First-principles data

compound, space group, theory, remark, minimum distance from Nb to its nearest neighbors [angstrom]
Nb6FeBi2, P-62m, DFT-r2SCAN, "doubtful: the cells may differ in a second way, such as a distortion that only some of them made, so their differences needn't come from the stated change", 2.486